Calculated properties

YNi₄Si (Cmmm)
functional: DFT-r2SCAN
average frequency weighted by the Y partial VDOS: 142 cm⁻¹
average frequency weighted by the Ni partial VDOS: 195 cm⁻¹
average frequency weighted by the Si partial VDOS: 304 cm⁻¹

YbGa₂ (P6₃/mmc)
functional: DFT-r2SCAN
average frequency weighted by the Yb partial VDOS: 90 cm⁻¹
average frequency weighted by the Ga partial VDOS: 147 cm⁻¹

Ba₃ZnRu₂O₉ (P-3m1)
functional: DFT-r2SCAN
average frequency weighted by the Ba partial VDOS: 114 cm⁻¹
average frequency weighted by the Zn partial VDOS: 156 cm⁻¹
average frequency weighted by the Ru partial VDOS: 258 cm⁻¹
average frequency weighted by the O partial VDOS: 384 cm⁻¹

SrPdO₃ (Cmcm)
functional: DFT-r2SCAN
average frequency weighted by the Sr partial VDOS: 158 cm⁻¹
average frequency weighted by the Pd partial VDOS: 250 cm⁻¹
average frequency weighted by the O partial VDOS: 434 cm⁻¹

TmOI (P4/nmm)
functional: r2SCAN+rVV10
average frequency weighted by the Tm partial VDOS: 132 cm⁻¹
average frequency weighted by the O partial VDOS: 460 cm⁻¹
average frequency weighted by the I partial VDOS: 83 cm⁻¹

CaLa₂PdO₆ (P2₁/c)
functional: DFT-r2SCAN
average frequency weighted by the Ca partial VDOS: 271 cm⁻¹
average frequency weighted by the La partial VDOS: 125 cm⁻¹
average frequency weighted by the Pd partial VDOS: 265 cm⁻¹
average frequency weighted by the O partial VDOS: 386 cm⁻¹

Be₂GeSiAs₄ (I-4)
functional: DFT-r2SCAN
average frequency weighted by the Be partial VDOS: 488 cm⁻¹
average frequency weighted by the Ge partial VDOS: 201 cm⁻¹
average frequency weighted by the Si partial VDOS: 351 cm⁻¹
average frequency weighted by the As partial VDOS: 185 cm⁻¹

PbPdO₂ (Imma)
functional: DFT-r2SCAN
first moment of the normalized phonon density of states: 284 cm⁻¹
Debye temp. (from avg. phonon frequency): 544 K
largest phonon band gap: 0 cm⁻¹
zero-point energy correction: 52.8 meV per atom
specific heat at constant volume at 298 K: 0.238 J/(g K)

LiOH (P4/nmm)
functional: r2SCAN+rVV10
average frequency weighted by the Li partial VDOS: 456 cm⁻¹
average frequency weighted by the O partial VDOS: 363 cm⁻¹
average frequency weighted by the H partial VDOS: 1557 cm⁻¹

Fe₂(HPO₃)₃ (P6₃/m)
functional: r2SCAN+U
average frequency weighted by the Fe partial VDOS: 248 cm⁻¹
average frequency weighted by the H partial VDOS: 1448 cm⁻¹
average frequency weighted by the P partial VDOS: 586 cm⁻¹
average frequency weighted by the O partial VDOS: 492 cm⁻¹

AgIrS2 (P21/m)
functional: DFT-r2SCAN
average frequency weighted by the Ag partial VDOS: 85 cm⁻¹
average frequency weighted by the Ir partial VDOS: 161 cm⁻¹
average frequency weighted by the S partial VDOS: 335 cm⁻¹

Lu₃AlO₆ (R-3)
functional: DFT-r2SCAN
average frequency weighted by the Lu partial VDOS: 148 cm⁻¹
average frequency weighted by the Al partial VDOS: 389 cm⁻¹
average frequency weighted by the O partial VDOS: 447 cm⁻¹

AuAsS (Pca2₁)
functional: r2SCAN+rVV10
average frequency weighted by the Au partial VDOS: 103 cm⁻¹
average frequency weighted by the As partial VDOS: 181 cm⁻¹
average frequency weighted by the S partial VDOS: 269 cm⁻¹

Ba₂CaFeO₆ (Fm-3m)
functional: r2SCAN+U
average frequency weighted by the Ba partial VDOS: 92 cm⁻¹
average frequency weighted by the Ca partial VDOS: 246 cm⁻¹
average frequency weighted by the Fe partial VDOS: 281 cm⁻¹
average frequency weighted by the O partial VDOS: 351 cm⁻¹

K2Mg2Si2O7 (P-31m)
functional: DFT-r2SCAN
average frequency weighted by the K partial VDOS: 173 cm⁻¹
average frequency weighted by the Mg partial VDOS: 313 cm⁻¹
average frequency weighted by the Si partial VDOS: 581 cm⁻¹
average frequency weighted by the O partial VDOS: 486 cm⁻¹

NaScCl₄ (Pbcn)
functional: r2SCAN+rVV10
average frequency weighted by the Na partial VDOS: 152 cm⁻¹
average frequency weighted by the Sc partial VDOS: 230 cm⁻¹
average frequency weighted by the Cl partial VDOS: 164 cm⁻¹

SrAt₂ (P-3m1)
functional: r2SCAN+rVV10
average frequency weighted by the Sr partial VDOS: 103 cm⁻¹
average frequency weighted by the At partial VDOS: 50 cm⁻¹

CsCl-type KBr
functional: r2SCAN+rVV10
average frequency weighted by the K partial VDOS: 103 cm⁻¹
average frequency weighted by the Br partial VDOS: 80 cm⁻¹

CuCd₂GaS₄ (Cm)
functional: DFT-r2SCAN
first moment of the normalized phonon density of states: 187 cm⁻¹
Debye temp. (from avg. phonon frequency): 359 K
largest phonon band gap: 49 cm⁻¹
zero-point energy correction: 34.8 meV per atom
specific heat at constant volume at 298 K: 0.377 J/(g K)

LaCuSe2 (P21/c)
functional: r2SCAN+rVV10
first moment of the normalized phonon density of states: 125 cm⁻¹
Debye temp. (from avg. phonon frequency): 239 K
largest phonon band gap: 0 cm⁻¹
zero-point energy correction: 23.2 meV per atom
specific heat at constant volume at 298 K: 0.267 J/(g K)

BaBiPtO₆ (P312)
functional: DFT-r2SCAN
average frequency weighted by the Ba partial VDOS: 85 cm⁻¹
average frequency weighted by the Bi partial VDOS: 128 cm⁻¹
average frequency weighted by the Pt partial VDOS: 186 cm⁻¹
average frequency weighted by the O partial VDOS: 394 cm⁻¹

Bi₂Ge₃Se₆ (R3m)
functional: r2SCAN+rVV10
average frequency weighted by the Bi partial VDOS: 74 cm⁻¹
average frequency weighted by the Ge partial VDOS: 123 cm⁻¹
average frequency weighted by the Se partial VDOS: 120 cm⁻¹

Ca₇CuPt₂O₁₂ (C2)
functional: DFT-r2SCAN
average frequency weighted by the Ca partial VDOS: 216 cm⁻¹
average frequency weighted by the Cu partial VDOS: 204 cm⁻¹
average frequency weighted by the Pt partial VDOS: 200 cm⁻¹
average frequency weighted by the O partial VDOS: 402 cm⁻¹

Rb₂LiVCl₆ (C2/m)
functional: r2SCAN+U
average frequency weighted by the Rb partial VDOS: 57 cm⁻¹
average frequency weighted by the Li partial VDOS: 236 cm⁻¹
average frequency weighted by the V partial VDOS: 233 cm⁻¹
average frequency weighted by the Cl partial VDOS: 153 cm⁻¹

TlCdBr₃ (Pnma)
functional: r2SCAN+rVV10
average frequency weighted by the Tl partial VDOS: 39 cm⁻¹
average frequency weighted by the Cd partial VDOS: 94 cm⁻¹
average frequency weighted by the Br partial VDOS: 97 cm⁻¹

Ca₂SnS₄ (Cmmm)
functional: r2SCAN+rVV10
average frequency weighted by the Ca partial VDOS: 188 cm⁻¹
average frequency weighted by the Sn partial VDOS: 131 cm⁻¹
average frequency weighted by the S partial VDOS: 230 cm⁻¹

β-Gd₂B₄O₉
functional: DFT-r2SCAN
average frequency weighted by the Gd partial VDOS: 134 cm⁻¹
average frequency weighted by the B partial VDOS: 858 cm⁻¹
average frequency weighted by the O partial VDOS: 552 cm⁻¹

CaGeF (R-3m)
functional: DFT-r2SCAN
average frequency weighted by the Ca partial VDOS: 182 cm⁻¹
average frequency weighted by the Ge partial VDOS: 171 cm⁻¹
average frequency weighted by the F partial VDOS: 238 cm⁻¹

B2 IrGa
functional: DFT-r2SCAN
average frequency weighted by the Ir partial VDOS: 114 cm⁻¹
average frequency weighted by the Ga partial VDOS: 185 cm⁻¹

Sr5SnSe6 (C2/m)
functional: r2SCAN+rVV10
average frequency weighted by the Sr partial VDOS: 117 cm⁻¹
average frequency weighted by the Sn partial VDOS: 73 cm⁻¹
average frequency weighted by the Se partial VDOS: 119 cm⁻¹

CrB-type MnB
functional: DFT-r2SCAN
average frequency weighted by the Mn partial VDOS: 271 cm⁻¹
average frequency weighted by the B partial VDOS: 587 cm⁻¹

Hg3AsS4Br (P63mc)
functional: DFT-r2SCAN
average frequency weighted by the Hg partial VDOS: 58 cm⁻¹
average frequency weighted by the As partial VDOS: 165 cm⁻¹
average frequency weighted by the S partial VDOS: 243 cm⁻¹
average frequency weighted by the Br partial VDOS: 77 cm⁻¹